With r2SCAN+rVV10, we obtain for Hf2Si3Bi2 (P21/m, No. 11) a volume per atom of 21.1 Å³/atom. Calculations on ordered Cs1.5Rb0.5PbSn0.5Si0.5 (Cc, No. 9) with r2SCAN+rVV10 yield a shear modulus μ of 5 GPa and an E-modulus of 14 GPa. Calculations on TiNiGe (P63mc, No. 186) with DFT-r2SCAN yield a volumetric mass density of 7.08 g/cm^3, an atomisation energy per atom of 5.11 eV per atom and a total DOS at the Fermi energy of 0.231 per eV per atom. In the lab, TiNiGe (NiTiSi type, Pnma) shows a density of 7.11 g/cm³ (293 K, X-ray density, X-ray diffraction). With DFT-HSE06, we obtain for MgBe3O4 (Cmc21, No. 36) a net spin moment of 0.00 Bohr magnetons per atom. With DFT-r2SCAN, we obtain for GeIr2O6 (P-31m) a volume per atom of 12.1 Å³/atom. With DFT-r2SCAN, we obtain for HfO2 (Pa-3, No. 205) a volumetric mass density of 10.18 g/cm^3, an E_hull (compound itself excluded from the hull) of 151 meV/atom and an atomisation energy per atom of 7.67 eV per atom. When HfO2 (phase not stated) is measured, the cohesive energy is 7.98 eV per atom (atomization enthalpy at 298 K, from measured heats, thermochemical cycle). When HfO2 (tetragonal, P42/nmc) is measured, the density is 10 g/cm³ (high-temperature form). Calculations on a (211) slab of Heusler Ni2FeGa with DFT-r2SCAN yield a work function φ of 4.47 eV. With DFT-PBEsol, we obtain for Ti2NbAl2 (Pmn21) a volumetric mass density of 4.99 g/cm^3 and a total DOS at the Fermi energy of 0.60 per eV per atom. With DFT-r2SCAN, we obtain for Ce6Fe2Ga (Immm, No. 71) a net spin moment of 0.00 Bohr magnetons per atom. With DFT-r2SCAN, we obtain for Ta5Ge (P-3c1, No. 165) an enthalpy of formation of -0.18 eV per atom. With DFT-r2SCAN, we obtain for MgTi3C2N2 (R-3m, No. 166) a shear modulus μ of 181 GPa and an E-modulus of 433 GPa. Calculations on YPt3In (P-31c) with DFT-r2SCAN yield a volumetric mass density of 14.02 g/cm^3, an E_hull (compound itself excluded from the hull) of 173 meV/atom, an atomisation energy per atom of 5.52 eV per atom and a total DOS at the Fermi energy of 0.41 per eV per atom. Calculations on Pd2S (P4/mmm, No. 123) (treated as non-magnetic) with r2SCAN+rVV10 yield an enthalpy of formation of -0.11 eV per atom. With r2SCAN+rVV10, we obtain for Mg2(SO4)S (Imma, No. 74) a net spin moment of 0.00 Bohr magnetons per atom. With DFT-r2SCAN, we obtain for NaZr2TiSe6 (P-31m, No. 162) a maximum atomic magnetic moment μ_max of 0.67 μ_B, a magnetization of 0.00 T and an E(lowest non-FM order) − E(FM) of -9 meV per magnetic atom. Calculations on MnWO4(SeO3) (P21/c, No. 14) with r2SCAN+U+rVV10 yield a volumetric mass density of 6.01 g/cm^3 and an E_hull (compound itself excluded from the hull) of 59 meV/atom.